We ran PBEsol on cleavage through a sheet of La on Co sites in the (0001) plane of Co (P6$_3$/mmc) (1 La per 4 primitive in-plane unit cells (planar density 4.78 × 10¹⁴ cm⁻²), electrically neutral cell, fracture plane between layers initially 1.98 Å apart) (remark: not checked against measurements) and found that its change in unrelaxed cleavage energy per La atom with respect to the pristine crystal is -1.81 eV, its theoretical cohesive strength for rigid-block separation is 24.1 GPa and its relative change in peak traction with respect to the pure crystal is -33.5 %.